First-principles data

With r²SCAN, we obtain for zinc at the arsenic position (Zn_{As}) in monoclinic Ni₅As (C2/m) (1 in 6) a density of states within about 0.4 eV of the Fermi level of 1.036 states/eV per atom, a spin polarisation near the Fermi level of -49.39 %, a net spin moment of the cell of 11.94 μB and a largest spin moment on one atom of 0.667 μB. With optB88-vdW, we obtain for oxygen at the phosphorus position (O_{P}) (next to 5 Nb and 1 Ta) in monoclinic Ta₂Nb₄As₃P₃ (Cm) (1 in 9) a density of states within about 0.4 eV of the Fermi level of 0.290 states/eV per atom. With GGA-PBEsol, we obtain for lutetium at the manganese position (Lu_{Mn}) in Heusler Co₂MnGa (Fm3̄m) (1 in 8) a density of states within about 0.4 eV of the Fermi level of 0.690 states/eV per atom, a spin polarisation near the Fermi level of 56.30 %, a net spin moment of the cell of 28.52 μB and a largest spin moment on one atom of 2.694 μB. Calculations on As substituting for Sb in Cu3SbSe4 (P-43m) (1 in 4) with LDA yield a density of states within about 0.4 eV of the Fermi level of 0.471 states/eV per atom. Calculations on the neutral titanium vacancy (V_{Ti}) in hexagonal Ca₂TiIr₃ (P6₃/mmc) (36-atom cell) with optB88-vdW yield a density of states within about 0.4 eV of the Fermi level of 0.690 states/eV per atom. With r²SCAN, we obtain for platinum at the cobalt position (Pt_{Co}) (next to 4 Al, 4 Co and 4 Ta) in tetragonal Ta₂Co₃Al₃ (P4̄m2) (1 in 12) a density of states within about 0.4 eV of the Fermi level of 0.635 states/eV per atom, a spin polarisation near the Fermi level of -25.90 %, a net spin moment of the cell of 17.22 μB and a largest spin moment on one atom of 1.600 μB. With r2SCAN+SOC, we obtain for a neutral titanium-on-platinum antisite defect (Ti_{Pt}) (site 3 of 3) in orthorhombic Ti₂RuPt₅ (Pbam) (32-atom cell) a density of states within about 0.4 eV of the Fermi level of 0.501 states/eV per atom. Calculations on a neutral Ir-on-Ga antisite in FeIrGa (P-62m) (27-atom cell) with r2SCAN+rVV10 yield a density of states within about 0.4 eV of the Fermi level of 0.479 states/eV per atom, a spin polarisation near the Fermi level of -22.10 %, a net spin moment of the cell of 30.7 μB and a largest spin moment on one atom of 3.295 μB. With r²SCAN, we obtain for Pd substituting for Ni in Co2NiAg (P4/mmm) (1 in 8) a density of states within about 0.4 eV of the Fermi level of 0.909 states/eV per atom, a spin polarisation near the Fermi level of -69.61 %, a net spin moment of the cell of 36.09 μB and a largest spin moment on one atom of 2.061 μB. Calculations on Ga substituting for W in hP12-WB2 (P63/mmc) (1 in 16) with optB86b-vdW yield a density of states within about 0.4 eV of the Fermi level of 0.277 states/eV per atom. Calculations on trigonal Ta₅CdSe₁₂ (P31m) (far pair) with rVV10 yield a density of states within about 0.4 eV of the Fermi level of 0.511 states/eV per atom. Calculations on trigonal CoCuAl₄ (P3m1) with HSE (remark: doubtful: the run may have ended in a false, metastable or unconverged electronic or spin state) yield a density of states within about 0.4 eV of the Fermi level of 0.294 states/eV per atom, a spin polarisation near the Fermi level of -6.00 % and a largest spin moment on one atom of 1.485 μB. With r²SCAN, we obtain for iridium at the arsenic position (Ir_{As}) in tetragonal Cu₃AsS₄ (1 in 4) a density of states within about 0.4 eV of the Fermi level of 0.217 states/eV per atom. Calculations on a neutral Si vacancy (next to 4 Mo, 1 Nb and 5 Si) in NbWMo2Si8 (I4/mmm) (24-atom cell) with r²SCAN yield a density of states within about 0.4 eV of the Fermi level of 0.350 states/eV per atom. With GGA-PBEsol, we obtain for antimony at the silicon position (Sb_{Si}) in Mn5Si3-type Y₅Si₃ (1 in 12) a density of states within about 0.4 eV of the Fermi level of 0.692 states/eV per atom. Calculations on orthorhombic platinum silicide with optB86b-vdW yield a density of states within about 0.4 eV of the Fermi level of 0.255 states/eV per atom. Calculations on Cs2U2HfTiTe10 (P2/m) with HSE yield a density of states within about 0.4 eV of the Fermi level of 0.232 states/eV per atom, a spin polarisation near the Fermi level of 13.93 % and a largest spin moment on one atom of 1.998 μB. Calculations on tetragonal CaY₃Ag₄ (P4/mmm) with HISS yield a density of states within about 0.4 eV of the Fermi level of 0.583 states/eV per atom. Calculations on Ge substituting for Al in Ti2VIr2CoAl2 (P-4m2) (1 in 8) with GGA-PBEsol yield a density of states within about 0.4 eV of the Fermi level of 0.557 states/eV per atom, a spin polarisation near the Fermi level of -24.04 %, a net spin moment of the cell of 12.97 μB and a largest spin moment on one atom of 1.772 μB. Calculations on orthorhombic Au₆Ag₅Cu (Immm) with GGA-PBEsol yield a density of states within about 0.4 eV of the Fermi level of 0.268 states/eV per atom. Calculations on monoclinic Ta₅Nb₃C₄ (Cm) with HISS yield a density of states within about 0.4 eV of the Fermi level of 0.190 states/eV per atom. Calculations on zirconium at the titanium position (Zr_{Ti}) in cubic TiTaWAl (F4̄3m) (1 in 8) with r²SCAN yield a density of states within about 0.4 eV of the Fermi level of 0.548 states/eV per atom. Calculations on WMoGe4 (Cmmm) with BLYP yield a density of states within about 0.4 eV of the Fermi level of 0.265 states/eV per atom. Calculations on Sc10Ge3Te3 (P-62m) with GGA-PBEsol yield a density of states within about 0.4 eV of the Fermi level of 0.793 states/eV per atom.